DFT results

According to PET-OMAD-S+D3(BJ) (machine-learned potential), rhombohedral lanthanum gallium oxide in R-3c (+1.2% equibiaxial strain in (0001)) (remark: without LO-TO splitting) has a top zone-centre optical mode of 664 1/cm.